- interstitial O near the interface of Al2O3 on GaN(0001), 2.9 Å into the amorphous Al2O3 from interface 2, the N face, (000-1), of GaN against Al2O3, bonded to 2 Al + 1 O at charge 0, bonded to 4 Al at charge -2: r2SCAN (remark: one site in one model; its depth differs with its charge; the same calculation in HSE06 missed its lab check) transition level above valence band of GaN (0/-2) 0.31 eV
- amorphous SiO2 capacitor with W(110) electrodes and 1.8 excess O atoms per nm², W atom (bonded to 1 O at 2.05 Å and 10 W at 2.70 to 3.21 Å; bonded to the added O; 4.4 Å into the electrode from the electrode's other outer plane) at interstitial O (3.6 Å into the electrode from the electrode's outer plane) in a stack: r2SCAN (remark: one small model of the interface; the stack has a lower, rebuilt form) Bader charge of W (ground state) 0.27 e
- amorphous 10:1:1 indium-gallium-zinc oxide, In atom (bonded to 6 O; 3.74 Å from the defect) at interstitial H (charge -1; as H on metal; nearest metals In at 1.9 Å, In at 2.2 Å, Ga at 2.9 Å, Zn at 2.9 Å and In at 3.1 Å): HSE06 on r2SCAN geometries (remark: such values missed their lab check, which had only other elements; a learned potential made the glass; usually not the lowest form at this charge) quadrupole coupling C_Q of ¹¹⁵In -214 MHz
- one Rh interstitial in phosphorus-doped silica glass with one P per eight Si, q = -1, average of the lowest-energy sites of the cells: r2SCAN (remark: the glass is a bond-switching model) Bader charge of Rh -0.25 e, net spin moment 0.0 μB
- bare Mo(110) surface, band of the antisymmetric deformation of CH3 bonded to Mo and Si (mixed with the umbrella of CH3 bonded to Mo and Si; the lower in wavenumber of 2 such; 2 modes per cell) at the reacting site before the step F* + SiMe3* → SiMe3F (earlier: SiMe3F dissociates at its bond to F), slab model with a cell area of 1.1 nm²: PBEsol (remark: not checked against measurements) infrared intensity (per cell, field normal to the surface) 0.3 km/mol
- amorphous La2Si2O7 network, reaction Si-O + NH3 → Si-NH2 + H-O of one molecule with one Si-O bond, single reaction site chosen for low E_product, 1.64 Å bond, first shell of attacked Si: 4 O, of leaving O: 1 Si and 2 La, θ at O = 86° and 165° relative to the bond: transition-state theory on r2SCAN+rVV10 (remark: not checked against measurements; a learned potential made the glass; other bonds change too; may be several orders of magnitude too high; the search is unsure in glasses with a metal; includes the molecule's move from another atom, where it may react more easily; rough, as the saddle's unstable mode wasn't resolved; no tunnelling or back reaction) log10 of the rate constant in s⁻¹ (once the molecule is beside the bond, 25 °C) -35.2
- zinc-blende InP in F-43m, Hf on In's site, in its lowest form at each charge: HSE06 relaxation volume (charge +1, Fermi level at the valence band top) 2.4 Å³, relaxation volume (charge +1, Fermi level at the conduction band bottom) 16.6 Å³, slope of the formation energy with tensile biaxial strain in the (001) plane (charge +1, Fermi level at the valence band top) -10 meV/%, slope of the formation energy with tensile strain under uniaxial stress along [110] (charge +1, Fermi level at the valence band top) -5 meV/%
- AgCl(100) surface, reaction Ag* + Cl* + C2H6(g) → Ag(C2H5)* + HCl(g) at a top Ag atom (originally bonded to 4 Cl), in-plane supercell area: 1.81 nm2: RPBE//r2SCAN+rVV10 (remark: not checked against measurements; a state may be metastable; the whole slab distorted, so it may not be the real surface) reaction energy of the ligand's uptake 1.57 eV